Q: What does PBE0-D3(BJ) on r2SCAN+rVV10 geometries give for the reaction Si-O + HF → Si-F + H-O of one molecule with one Si-O bond in amorphous phase of Na2Si2O5 (one scissile bond (1.57 Å, chosen for a low TS), attacked Si center bound to 4 O, leaving-group O to 1 Si and 3 Na at 94°, 99° and 127° to the scissile bond) (remark: a learned potential made the glass; the attacked bond doesn't fully break; a higher saddle may lie on the way)?
A: The computed electronic gap of the cell at k = 0 in the transition state (TS) is 5.99 eV.

Task: estimate the PBE0-D3(BJ) on r2SCAN+rVV10 geometries result for the reaction Ge-Ge + CH3OH → Ge-OCH3 + H-Ge of one molecule with one Ge-Ge bond in amorphous phase of GeSe (one 2.52 Å Ge–Ge bond selected for low transition-state and low product energies, attacked Ge with 3 Se and 1 Ge neighbours, leaving Ge with 2 Se and 2 Ge neighbours at 96°, 102° and 140° to the bond) (remark: a learned potential made the glass; a higher saddle may lie on the way).
Answer: computed electronic gap of the cell at k = 0 in the transition state (TS) 1.88 eV

Task: estimate the PBE0-D3(BJ) on r2SCAN+rVV10 geometries result for the reaction Si-Si + NH3 → Si-NH2 + H-Si of one molecule with one Si-Si bond in silicon-rich hydrogenated amorphous silicon nitride (SiN:H) with 13% H (modelled as Si52N56H16) (at one 2.6 Å bond picked for a low transition state, with the attacked Si bonded to 2 N and 2 Si, and the leaving Si to 1 N and 3 Si at angles of 109°, 112° and 126° to the bond) (remark: the glass is a bond-switching model; a higher saddle may lie on the way).
Answer: computed electronic gap of the cell at k = 0 in the transition state (TS) 3.42 eV

Task: estimate the r2SCAN+rVV10 result for the reaction Mg-O + HF → Mg-F + H-O of one molecule with one Mg-O bond in amorphous phase of CaMgSi2O6 (at one 1.9 Å bond selected for a low transition-state energy, attacked Mg coordinated by 4 O, leaving O by 1 Si and 1 Mg, Mg–O–Si angle 141°) (remark: a learned potential made the glass).
Answer: computed Eg(Γ) before the molecule arrives 4.73 eV